DFT results

Compound & System & Method & Remark & Adsorption energy of the intact molecule, negative when bound [eV] \\
\hline
adsorbate-free amorphous HfO2 & Mo(CO)6 adsorbed, 1.19 nm² periodic slab model & ωB97M-V//r²SCAN+rVV10 & not checked against measurements; one patch of a glass that a learned potential made & -1.22 \\
amorphous SiO2 with 4.1×10¹⁴ OH/cm² & (cyclopentadienyl)tris(dimethylamido)zirconium adsorbed on a full inhibitor layer of (dimethylamino)trimethylsilane (bound by SiMe3(NMe2) + H* → SiC3H9* + C2H7N; 2.8 per nm²), less one molecule per cell,, 1.45 nm² periodic slab model & HSE06-D3(BJ)//r²SCAN+rVV10 & not checked against measurements; one patch of a glass that a learned potential made; the slab has a lower form & -0.85 \\
bare TiN(100) & MoCl5 adsorbed on a full inhibitor layer of benzoic acid (bound by PhCOOH → C7H5O2* + ½ H2; 5.6 per nm²), 1.78 nm² cell & r²SCAN+rVV10 & not checked against measurements; the adsorbed precursor is ionized, so this holds only at about one per cell & -2.13 \\
clean (110) facet of W & Mo(C6H6)2 adsorbed on a full inhibitor layer of butanethiol (bound by BuSH → C4H9S* + ½ H2; 6.1 per nm²), less one molecule per cell,, 1.48 nm² periodic slab model & optB88-vdW//r²SCAN+rVV10 & not checked against measurements; a structure isn't fully relaxed; the reference layer relaxed to a lower form & -0.66 \\
clean (111) facet of Cu & bis(ethylcyclopentadienyl)ruthenium adsorbed on a full inhibitor layer of 1,2,4-triazole (bound by triazole → C2H2N3* + ½ H2; 5.4 per nm²), 1.48 nm² periodic slab model & rev-vdW-DF2//r²SCAN+rVV10 & not checked against measurements & -0.78 \\
amorphous Al2O3 with 7.2×10¹⁴ OH/cm² & bis(acetylacetonato)dioxomolybdenum adsorbed on a full inhibitor layer of (dimethylamino)trimethylsilane (bound by SiMe3(NMe2) + H* → SiC3H9* + C2H7N; 2.7 per nm²), 1.11 nm² periodic slab model & r²SCAN+rVV10 & not checked against measurements; one patch of a glass that a learned potential made; the slab has a lower form & -0.90 \\
clean (0001) facet of Ru & tetrakis(dimethylamido)hafnium adsorbed on a full inhibitor layer of p-toluidine (bound by toluidine → C7H8N* + ½ H2; 1.9 per nm²), 1.57 nm² periodic slab model & optB88-vdW//r²SCAN+rVV10 & not checked against measurements & -1.01 \\
amorphous Si3N4 film surface with NH2 and NH site densities of 4.3 and 4.3 nm⁻², respectively & bis(1-dimethylamino-2-propoxo)copper adsorbed, 2.33 nm² periodic slab model & optB88-vdW//r²SCAN+rVV10 & not checked against measurements; one patch of a glass that a learned potential made; the slab has a lower form & -1.48 \\